With PBEsol, we obtain for NaPd2 in Fd-3m a phonon-limited resistivity at 300 K along the best direction of 9.73 μΩ cm, a ratio of the highest to the lowest resistivity by direction of 1.00, a phonon-limited resistivity at 77 K by Ziman's formula of 1.76 μΩ cm, a rise of the phonon-limited resistivity with temperature at 300 K of 0.35 % per K, a Drude lifetime of the electrons at 300 K of 20.1 fs and a plasma energy in PBEsol of 5.00 eV.

Calculations on CaIr2Si2 in I4/mmm with PBEsol yield a phonon-limited resistivity at 300 K along the best direction of 8.90 μΩ cm, a ratio of the highest to the lowest resistivity by direction of 1.53, a phonon-limited resistivity at 77 K by Ziman's formula of 1.46 μΩ cm, a rise of the phonon-limited resistivity with temperature at 300 K of 0.39 % per K, a Drude lifetime of the electrons at 300 K of 20.9 fs and a plasma energy in PBEsol of 4.50 eV.

With r2SCAN, we obtain for CuYZn in Imm2 a phonon-limited resistivity at 300 K along the best direction of 29.95 μΩ cm, a ratio of the highest to the lowest resistivity by direction of 2.19, a phonon-limited resistivity at 77 K by Ziman's formula in r2SCAN of 8.54 μΩ cm, a rise of the phonon-limited resistivity with temperature at 300 K in r2SCAN of 0.348 % per K, a Drude lifetime of the electrons at 300 K in r2SCAN of 7.1 fs and a plasma energy in r2SCAN of 3.99 eV.

With PBEsol, we obtain for HTa in Cccm a phonon-limited resistivity at 300 K along the best direction of 8.18 μΩ cm, a ratio of the highest to the lowest resistivity by direction of 1.31, a phonon-limited resistivity at 77 K by Ziman's formula of 1.50 μΩ cm, a rise of the phonon-limited resistivity with temperature at 300 K of 0.37 % per K, a Drude lifetime of the electrons at 300 K of 15.8 fs and a plasma energy in PBEsol of 5.88 eV.

Calculations on MoNi6Ti in P-6m2 with PBEsol yield a phonon-limited resistivity at 300 K along the best direction of 20.04 μΩ cm, a ratio of the highest to the lowest resistivity by direction of 1.45, a phonon-limited resistivity at 77 K by Ziman's formula of 2.47 μΩ cm, a rise of the phonon-limited resistivity with temperature at 300 K of 0.38 % per K, a Drude lifetime of the electrons at 300 K of 23.2 fs and a plasma energy in PBEsol of 3.07 eV.

Calculations on La2LuTh in P-3m1 with PBEsol yield a phonon-limited resistivity at 300 K along the best direction of 55.32 μΩ cm, a ratio of the highest to the lowest resistivity by direction of 1.16, a phonon-limited resistivity at 77 K by Ziman's formula of 13.88 μΩ cm, a rise of the phonon-limited resistivity with temperature at 300 K of 0.339 % per K, a Drude lifetime of the electrons at 300 K of 4.6 fs and a plasma energy in PBEsol of 4.18 eV.

With PBEsol, we obtain for BH4Na2 in P21/m a phonon-limited resistivity at 300 K along the best direction of 43.90 μΩ cm, a ratio of the highest to the lowest resistivity by direction of 29.48, a phonon-limited resistivity at 77 K by Ziman's formula of 13.91 μΩ cm, a rise of the phonon-limited resistivity with temperature at 300 K of 0.35 % per K, a Drude lifetime of the electrons at 300 K of 9.2 fs and a plasma energy in PBEsol of 2.78 eV.

Calculations on Al7CoLi3Ni3 in R3m with PBEsol yield a phonon-limited resistivity at 300 K along the best direction of 8.22 μΩ cm, a ratio of the highest to the lowest resistivity by direction of 1.97, a phonon-limited resistivity at 77 K by Ziman's formula of 0.88 μΩ cm, a rise of the phonon-limited resistivity with temperature at 300 K of 0.413 % per K, a Drude lifetime of the electrons at 300 K of 19.9 fs and a plasma energy in PBEsol of 5.00 eV.

With PBEsol, we obtain for rock-salt LaSe in Fm-3m a phonon-limited resistivity at 300 K along the best direction of 17.37 μΩ cm, a ratio of the highest to the lowest resistivity by direction of 1.00, a phonon-limited resistivity at 77 K by Ziman's formula of 3.36 μΩ cm, a rise of the phonon-limited resistivity with temperature at 300 K of 0.348 % per K, a Drude lifetime of the electrons at 300 K of 9.3 fs and a plasma energy in PBEsol of 5.50 eV.

Calculations on TiGaAl2 in I4/mmm with PBEsol yield a phonon-limited resistivity at 300 K along the best direction of 9.73 μΩ cm, a ratio of the highest to the lowest resistivity by direction of 1.15, a resistivity at 300 K of a square wire 8 nm wide of 29.0 μΩ cm and a product of density and phonon-limited resistivity at 300 K of 46.4 μΩ cm g/cm³.

With PBEsol, we obtain for Ag2HgPd in P4/mmm a phonon-limited resistivity at 300 K along the best direction of 4.26 μΩ cm, a ratio of the highest to the lowest resistivity by direction of 1.66, a phonon-limited resistivity at 77 K by Ziman's formula of 0.98 μΩ cm, a rise of the phonon-limited resistivity with temperature at 300 K of 0.35 % per K, a Drude lifetime of the electrons at 300 K of 31.4 fs and a plasma energy in PBEsol of 5.63 eV.